Simulation summary

r2SCAN predicts that Ir [Fm-3m, No. 225] (in shear on (001) along [100], other stresses relaxed) (remark: past the first instability in r2SCAN) has a shortest Ir–Ir bond length at peak stress among bonds present in the unstrained crystal of 2.59 Å and a d_max(Ir–Ir) at peak stress over the neighbour pairs of the undeformed lattice of 2.97 Å.